Calculated properties

Compound & System & Method & Remark & Result \\
\hline
Br in place of one Rh atom 2.2 Å below the Rh(111) surface & - & RPBE on rescaled rev-vdW-DF2 geometries & the same calculation in rev-vdW-DF2 missed its lab check on pure metals & reaction energy for substituting Br for Rh, consuming HBr(g) and yielding ½ H$_{2}$(g) and Rh(s) 3.52 eV; segregation energy relative to the equivalent site 4.3 Å below the surface (negative if this site is favored) -0.16 eV \\
substitutional Ni at a site 4.5 Å below the Pd(111) surface & - & rev-vdW-DF2 & this method missed its lab check on pure metals; magnetic, but relaxed without spin & Ni-for-Pd replacement energy (reference states: ferromagnetic solid for Ni, elemental solid for Pd) 0.16 eV \\
C in place of one Co atom in the top plane of the ferromagnetic Co(0001) surface & C relaxes off the site & r²SCAN+rVV10 on rescaled rev-vdW-DF2 geometries & the same calculation in rev-vdW-DF2 missed its lab check on pure metals & substitution energy with C referenced to gas-phase CH$_{4}$ minus 2 H$_{2}$ and Co to ferromagnetic bulk Co 3.34 eV; segregation energy relative to the equivalent site 4.0 Å below the surface (negative if this site is favored) -0.73 eV \\
As in place of one Mo atom 4.6 Å below the Mo/Si-terminated tetragonal MoSi2(110) surface & - & BEEF-vdW on rescaled rev-vdW-DF2 geometries & the same calculation in rev-vdW-DF2 missed its lab check on pure metals & energy change on replacing one molybdenum atom with arsenic drawn from gaseous AsH$_{3}$ less 3/2 H$_{2}$, the removed atom going to solid molybdenum 4.54 eV \\
substitutional Ru at a lattice site 2.0 Å below the ferromagnetic Ni(111) surface & - & RPBE on rescaled rev-vdW-DF2 geometries & the same calculation in rev-vdW-DF2 missed its lab check on pure metals & Ru-for-Ni substitutional energy E$_{subst}$ (reference states: pure solid Ru, pure ferromagnetic solid Ni) 0.43 eV; segregation energy relative to the equivalent site 4.0 Å below the surface (negative if this site is favored) -0.02 eV \\
substitutional Si at a site 2.4 Å below the Al(111) surface & - & rev-vdW-DF2 & this method missed its lab check on pure metals & substitution energy of Si for Al relative to bulk Si and bulk Al 0.42 eV; segregation energy relative to the equivalent site 4.7 Å below the surface (negative if this site is favored) -0.05 eV \\
one P-for-Si substitution 5.3 Å deep in ZrSi$_{2}$(021) with Si termination & axes c < a < b & r²SCAN+rVV10 on rescaled rev-vdW-DF2 geometries & the same calculation in rev-vdW-DF2 missed its lab check on pure metals & energy change on replacing one silicon atom with phosphorus drawn from gaseous PH$_{3}$ less 3/2 H$_{2}$, the removed atom going to solid silicon -0.51 eV \\
Si-terminated CoSi$_{2}$(111) with one Si atom in the surface plane replaced by Ge & - & BEEF-vdW on rescaled rev-vdW-DF2 geometries & the same calculation in rev-vdW-DF2 missed its lab check on pure metals; the thin clean slab is slightly more stable with its upper planes slid & substitution energy of Ge for Si relative to bulk Ge and bulk Si -0.05 eV; segregation energy relative to the equivalent site 6.1 Å below the surface (negative if this site is favored) -0.79 eV \\